Crystal	Space group	System	Theory	Remark	Result
RbWCl6	R-3m	Mn substituting for W, 1 in 4	GGA-PBEsol	-	spin polarisation near the Fermi level 43.68 %; net spin moment of the cell 5 μB; largest spin moment on one atom 2.776 μB
HfCrCo	Amm2, No. 38	neutral V_{Cr} defect (next to 2 Co, 4 Cr and 6 Hf), 36-atom cell, from the pure elements	TM	doubtful: it includes the strain energy of another functional's geometry	formation energy 2.96 eV